Computed values

Compound, Space group, Case, Method, Remark, Result, experiment
MoO2Br2, Cc, shear strain of +1.5% between the [001] and [010] directions, GGA-PBE, -, calculated electronic band gap 1.07 eV, -
CsAgO, I4/mmm, -0.75% uniaxial strain along [100], GGA-PBEsol, -, calculated minimum direct energy gap 1.427 eV, -
SnGe2O6, C222, -, GGA-PBEsol, -, ΔHf -1.48 eV atom⁻¹, -
Ta3CrSe8, -, sheet, GGA-PBEsol, doubtful: it includes the strain energy of another functional's geometry, ΔHf -0.68 eV atom⁻¹, -
Mg6CdSn, P4/mmm, -, GGA-PBEsol, -, density of states N(E) averaged over approximately EF ± 0.2 eV 0.429 states/eV per atom, -
RuCu, Cmmm, -, PET-OMat-S (machine-learned potential), -, wavenumber of the lowest-lying optical phonon at the Brillouin zone centre (negative if imaginary) -90.61 cm⁻¹, -
ordered GaP0.75As0.25, Cm, -, GGA-PBEsol, -, V/N 20.7 Å³ per atom, -
MgZnPI, -, sheet, DFT-LDA, -, wavenumber of the lowest-lying optical phonon at the Brillouin zone centre (negative if imaginary) 29.06 cm⁻¹, -
CuPt-ordered In0.5Ga0.5P, R3m, -1.5% (0001) biaxial strain, GGA-PBEsol, -, wavenumber of the lowest-lying optical phonon at the Brillouin zone centre (negative if imaginary) 60.59 cm⁻¹, -
NiAs-type MoN, -, -, PET-MAD-S 1.6 (machine-learned potential), -, wavenumber of the lowest-lying optical phonon at the Brillouin zone centre (negative if imaginary) 155.2 cm⁻¹, -
LaPd5, P6/mmm, +1.5% (0001) biaxial strain, GGA-PBEsol, -, calculated electronic band gap 0.00 eV, -
Ir8GeSi7, Cm, -, GGA-PBEsol, -, Ir-site bond length averaged over the 10 nearest neighbours 2.654 Å, -
In3PAs2, Imm2, -, GFN1-xTB (tight binding), -, wavenumber of the lowest-lying optical phonon at the Brillouin zone centre (negative if imaginary) 26.31 cm⁻¹, -
CdSnO2, P4mm, -, vdW-DF2, -, ΔHf -1.22 eV atom⁻¹, -
wurtzite MgO, -, -, GW (G0W0@PBE), -, calculated electronic band gap 5.64 eV, MgO (Fm-3m): band gap 7.8 eV (direct)
open-framework Si (Si24), Cmcm, at a pressure of 8 GPa, GGA-PBE, -, longest Si bond length in the first coordination shell 2.347 Å; change in cell volume -8.330 %, -
BaGeO3, Amm2, -, GGA-PBEsol, doubtful, c-axis length 6.461 Å, -
CaAl2, Fd-3m, lattice fixed to that of CaPd2, r2SCAN meta-GGA, -, calculated electronic band gap 0.00 eV, -
Al6NP5, C222, -, GGA-PBE, -, mass density 2.451 g/cc; average nearest-neighbour interatomic distance 2.207 Å; cell length a 5.321 Å; b lattice parameter 15.84 Å; c-axis length 5.319 Å; average Al-site bond length (first coordination sphere) 2.237 Å, -
TaSbO5, I4mm, -, GGA-PBEsol, -, V/N 18.6 Å³ per atom, -
CaCo11O16, P-4m2, -, PBE+U, -, maximum local spin moment 2.650 μ_B, -
AlBSb2, Pmma, -, PET-OMAD-S (machine-learned potential), doubtful: it includes the strain energy of another functional's geometry, ΔHf 0.75 eV atom⁻¹, -
Al2O3, R-3, -4.5% (0001) biaxial strain, GGA-PBE, -, low-frequency dielectric constant 8.4, "unstrained Al2O3 (R-3c): static permittivity 10 (substrate, at 10 GHz)"
SnO2, P6222, -, r²SCAN+D3(BJ), doubtful, mh* (harmonic average over directions) 6.497 mₑ, -